Computed values

With DFT-LDA, we obtain for the (100) face of BaO2Y2 [I4/mmm] (slab thickness = 7.9 Å) a near-Fermi-level density of states (DOS, window half-width ≈ 0.2 eV) of 0.668 states/eV per atom.
With r2SCAN+rVV10, we obtain for a Be-on-Cr substitution (BeCr) in chromium gallium carbide MAX phase [P63/mmc] (substitution level 1/16) (remark: doubtful) a substitution energy of -0.9 eV.
Calculations on InGa5P4As2 [Pm] with r²SCAN yield a lattice constant a of 6.868 Å, a cell length b of 3.951 Å and a c lattice constant of 9.689 Å.
With r²SCAN, we obtain for the (100) face of Nb7Ta [I4/mmm] (slab thickness = 11.6 Å) a near-Fermi-level density of states (DOS, window half-width ≈ 0.2 eV) of 1.384 states/eV per atom.